Within GFN1-xTB (tight binding), WMoSe4 (space group P-6m2) (+2.4% biaxial strain in the (0001) plane) is found to have a minimum optical phonon frequency ω_min at the Γ point (imaginary modes negative) of 17.38 cm-1.
Within MACE-MPA-0 (machine-learned potential), Suzuki-type Li6MgCl8 (space group Fm-3m) is found to have a minimum optical phonon frequency ω_min at the Γ point (imaginary modes negative) of 96.40 cm-1.
PbSnC2 (space group P-4m2) was studied in LDA, where its minimum optical phonon frequency ω_min at the Γ point (imaginary modes negative) equals 105.7 cm-1.
Ba3GeO5 (space group I4/mcm) was studied in LDA, where its minimum optical phonon frequency ω_min at the Γ point (imaginary modes negative) equals -53.83 cm-1.
Within GFN1-xTB (tight binding), Ga2AlAs3 (space group P3m1) (+1% uniaxial strain along [11-20]) is found to have a minimum optical phonon frequency ω_min at the Γ point (imaginary modes negative) of 42.62 cm-1.
Hf6MoGa2 (space group P-62m) was studied in PET-OMat-S (machine-learned potential), where its minimum optical phonon frequency ω_min at the Γ point (imaginary modes negative) equals 53.68 cm-1.
Within PET-MAD-S 1.6 (machine-learned potential), zinc-blende iron mononitride (ε_biax = -1.2% in the (001) plane) is found to have a minimum optical phonon frequency ω_min at the Γ point (imaginary modes negative) of 671.0 cm-1.
Ba2BiTaO6 (space group R-3) (+1.6% biaxial strain in the (0001) plane, other dimensions held) was studied in SevenNet-0+D3(BJ) (machine-learned potential), where its minimum optical phonon frequency ω_min at the Γ point (imaginary modes negative) equals 47.69 cm-1.